Within HISS, an O vacancy near the interface of Si4O5N2 on Si(001) (4.8 Å into the amorphous Si4O5N2 from interface 2, at a site bonded to 2 Si) (remark: one site in one model; a metastable level in HSE06; the carrier is trapped on other atoms nearby; its rebonding leaves an atom further out short of a bond; not converged with the cell's size; the same calculation in HSE06 missed its lab check) is found to have a transition level above valence band of Si (+2/+1) of 0.37 eV.
Within HSE06-D3(BJ)//r²SCAN+rVV10, the reaction O-SnCl* + Sb(SiMe3)3 → O-Sn(Sb(SiMe3)2)* + SiMe3Cl (ligand swap with a co-reactant; following O-H* + SnCl2 → O-SnCl* + HCl; the grafted Sn is bonded to one O and one OH of the surface) on α-cristobalite SiO2(101) terminated by 4.9 non-geminal single silanol groups per nm² (lateral cell area of 1.63 nm²) (remark: not checked against measurements) is found to have an activation barrier (from the adsorbed state) of 1.37 eV, a transition-state energy (relative to the separated reactants) of -0.01 eV and a reverse barrier (from the adsorbed products) of 0.78 eV.